Al₂GaB₂N₅ (Imm2) by SCAN (remark: doubtful) => directionally averaged hole effective mass (harmonic mean) 0.683 m_0